Simulation summary

| formula | space group | functional | computed band gap [eV] |
|---|---|---|---|
| MoCuAl4 | No. 139 | WC | 0.00 |